Compound, Symmetry, Functional, Remark, Energy of mixing from In2SSe2 and Ga2SSe2 in the I41md structure [meV/atom]
monoclinic InGaSSe2, "Cc, #9", optB86b-vdW, doubtful: it includes the strain energy of another functional's geometry, -2.868